InAs, (110) film, with a thickness of about 9 Å
functional: GGA-PBEsol
lattice constant a: 4.298 Å
b: 6.078 Å
nearest-neighbor distance averaged over all atoms: 2.616 Å
thickness t measured between outermost atomic centres: 7.022 Å

Ni3Sn(0001) surface in P63/mmc, t_film = 8.4 Å
functional: GGA-PBEsol
nearest-neighbor distance averaged over all atoms: 2.511 Å
film thickness measured between the outermost atomic centers: 6.624 Å
shortest interatomic contact: 2.480 Å

wurtzite BeO in P63mc, neutral O self-interstitial (O_{i}), 36-atom simulation cell, Be-rich chemical potentials
functional: GGA-PBEsol
defect formation energy: 9.4 eV

SrAlSi in P-6m2, Bi substituting for Si (Bi_{Si}), 1/8 substitution
functional: PW91
DOS near EF (about ±0.4 eV): 0.434 states/eV per atom

TaWSi4 in C2/m
functional: MACE-MPA-0 (machine-learned potential)
mean atomic volume: 14 Å³ per atom

Ti2CN in Pmmn, neutral H interstitial defect (H_{i}), supercell size: 32 atoms, reference: pure elements
functional: r²SCAN
defect formation energy: 1.6 eV

YSc5N6(0 1 0) surface in Cmmm, t_film = 13.6 Å
functional: GGA-PBEsol
surface energy: 1.5 J/m^2

HfTiO4(0 1 0) surface in P21/m, t_film = 7.3 Å
functional: LDA+U
ionization potential (IP): 7.6 eV